Calculated properties

compound; space group; system; functional; remark; result
Cu2O (red copper oxide); Pn-3m; Zn interstitial, ground-state configuration along the migration path; r2SCAN; "a rival form or path lies close; not checked against measurements"; relaxation volume (charge 0) 0.3 Å³
Al3Ti (titanium trialuminide); I4/mmm; substitutional Co impurity at the Al site, Al 4d site, D0_22 structure; r2SCAN; it's magnetic in only some functionals; "relaxation volume (256-site supercell) -4.4 Å³; distance from the defect atom to the nearest Al atom 2.66 Å; Bader charge of the Co defect atom -1.20 e; local magnetic moment of the Co defect atom along the cell's 1.57 μB"
ordered Hf0.5Zr0.5O2; Pc; complex of the H interstitial and a substitutional Mg impurity at the Hf site, chemically ordered alloy, most stable configuration at every charge state; HSE06; not checked against measurements; "relaxation volume (charge -1, Fermi level at the valence band top) 2.0 Å³; relaxation volume (charge -1, Fermi level at the conduction band bottom) 0.2 Å³; slope of the formation energy with tensile biaxial strain in the (001) plane (charge -1, Fermi level at the valence band top) -7 meV/%; slope of the formation energy with tensile strain under uniaxial stress along [100] (charge -1, Fermi level at the valence band top) 14 meV/%"
zinc-blende Si0.5Ge0.5; F-43m; complex of a Si vacancy and a substitutional B impurity at the Ge site, chemically ordered alloy, most stable configuration at every charge state; HSE06; not checked against measurements; "relaxation volume (charge +1, Fermi level at the valence band top) -18.6 Å³; relaxation volume (charge +1, Fermi level at the conduction band bottom) -21.4 Å³; slope of the formation energy with tensile biaxial strain in the (001) plane (charge +1, Fermi level at the valence band top) 127 meV/%; slope of the formation energy with tensile strain under uniaxial stress along [110] (charge +1, Fermi level at the valence band top, minimum over orientations) 10 meV/%; slope of the formation energy with tensile strain under uniaxial stress along [110] (charge +1, Fermi level at the valence band top, maximum over orientations) 112 meV/%"